Simulation summary

monoclinic ZrO2, strontium–tantalum complex (SrZr–TaZr), charge -2, spin 1/2, about C1 symmetry, nucleus: Sr with 7 O at 2.29 to 2.48 Å, part of the defect, 3.36 Å from the atom with the most spin
functional: HSE06 hybrid DFT
remark: the isotropic part lacks core polarization
isotropic ⁸⁷Sr hyperfine coupling constant: -0.08 MHz
axial hyperfine constant b(⁸⁷Sr) (with A∥ = a + 2b): -0.12 MHz